{"formula": "Si3GeSn2", "sg": "Imm2", "case": "+2% biaxial strain in the (001) plane, other dimensions held", "xc": "LAK", "theoretical minimum direct band gap [eV]": 0.158}
{"formula": "TaNiAl2", "sg": "I4/mmm", "xc": "PBEsol", "ΔEf [eV/atom]": -0.06}
{"formula": "Sn2PbSi", "sg": "P21/m", "xc": "LDA", "ΔEf [eV/atom]": 0.17}
{"formula": "NaBaCeAsO6", "sg": "F-43m", "xc": "PET-OMat-S (machine-learned potential)", "average volume per atom [Å³ per atom]": 13.9}
{"formula": "Na2Cd3Te4", "sg": "P-43m", "xc": "WC", "ΔEf [eV/atom]": -0.49}
{"formula": "Sc2GaN3", "sg": "P-3m1", "case": "+2.4% biaxial strain in the (0001) plane", "xc": "LAK", "average volume per atom [Å³ per atom]": 11.4}
{"formula": "GeSi2O6", "sg": "C222", "case": "+2% biaxial strain in the (010) plane", "xc": "SevenNet-l3i5 (machine-learned potential)", "strain energy per atom [meV atom⁻¹]": 6.516, "average of the two in-plane principal stresses (tension taken as positive) [GPa]": 3.523}
{"formula": "MnAs2O4", "sg": "P42/mbc", "xc": "PBEsol", "remark": "not the ground state", "ΔEf [eV/atom]": -1.27}